Crystal  Symmetry  Method  Cell volume per atom [Å³ per atom]
thulium magnesium sulfide Tm4MgS7  Cm  r2SCAN  21.2